compound  system  method  remark  optical permittivity along a  optical permittivity along b  optical permittivity along c
anatase TiO2 with 1 Y for Ti and 1 Ta for Ti in 8 formula units  lowest arrangement found, stress-free, space group P1, the ideal anatase cell's axes a ≤ b  PBEsol on r²SCAN+rVV10 geometries  this method missed its lab check  6.14  5.95  5.45
rutile-type TiO2 with 1 substitutional La on the Ti sublattice and 1 interstitial Li per 8-formula-unit cell  space group P1, lowest-energy configuration sampled, fully relaxed at zero pressure, a ≤ b in the parent rutile frame  PBEsol on r²SCAN+rVV10 geometries  this method missed its lab check; the rutile cell is partly reconstructed  5.27  5.39  6.44
Al-doped CaTiO3 perovskite with 1 Al on Ti sites and 1 interstitial hydrogen per 8 f.u.  most favorable arrangement found, cell and ions relaxed, space group P1, referred to pseudo-cubic axes a ≤ b ≤ c  DFT-LDA  the same calculation in PBEsol on the r2SCAN+rVV10 structure missed its lab check  5.81  5.86  5.78
perovskite BaSnO3  (110) film at 0% biaxial strain, space group C2/m, pseudocubic axes a ≤ b  DFT-LDA  the same calculation in PBEsol on the r2SCAN+rVV10 structure missed its lab check; its symmetry isn't settled  4.78  4.78  4.78
Be/F co-substituted anatase TiO2 with 1 Be on the Ti sublattice and 2 F on the O sublattice per 16 f.u.  most stable configuration found, fully relaxed cell, P1 symmetry, ideal anatase axes with a ≤ b  PBEsol on r²SCAN+rVV10 geometries  this method missed its lab check  6.39  6.48  5.78
TiO2:Al,Ta (rutile, 1 Al_Ti + 1 Ta_Ti in 8 f.u.)  lowest-energy configuration found, (101) film coherently strained to IrO2, space group P1, ideal rutile axes  GGA-PBEsol  the same calculation in PBEsol on the r2SCAN+rVV10 structure missed its lab check; for one orientation of the dopants  6.62  6.40  7.49
TiO2:Zn,Ta (rutile, 1 Zn_Ti + 2 Ta_Ti in 8 f.u.)  lowest arrangement found, stress-free, space group Immm, the ideal rutile cell's axes a ≤ b  DFT-LDA  the same calculation in PBEsol on the r2SCAN+rVV10 structure missed its lab check  6.72  6.72  7.45
perovskite LaScO3  (001) film at 0% biaxial strain, space group Pnma, pseudocubic axes a ≤ b  DFT-LDA  the same calculation in PBEsol on the r2SCAN+rVV10 structure missed its lab check  5.15  5.00  5.15
perovskite LaInO3  stress-free, space group Pnma, pseudocubic axes a ≤ b ≤ c  PBEsol on r²SCAN+rVV10 geometries  this method missed its lab check  4.86  4.99  4.99
TiO2 in the rutile structure with Mg on 1 of the Ti sites and 1 O site left vacant in 8 formula units  (110) film with in-plane lattice fixed to MoO2, most favorable arrangement found, P1 symmetry, a ≤ b in the ideal rutile frame  DFT-LDA  the same calculation in PBEsol on the r2SCAN+rVV10 structure missed its lab check; for one orientation of the dopants  5.66  5.64  6.73
rutile TiO2 with 4 In for Ti and 4 Sb for Ti in 8 formula units  lowest arrangement found, stress-free, space group P-421m, the ideal rutile cell's axes a ≤ b  DFT-LDA  the same calculation in PBEsol on the r2SCAN+rVV10 structure missed its lab check; the gap is narrow, which makes responses unsure  4.57  4.57  4.84
periodic (110) heterostructure of alternating SrTiO3 and LaAlO3 perovskite layers  3 and 1 cation planes in turn, stress-free, space group Pmma, pseudocubic axes a ≤ b  PBEsol on r²SCAN+rVV10 geometries  this method missed its lab check  5.79  5.79  5.82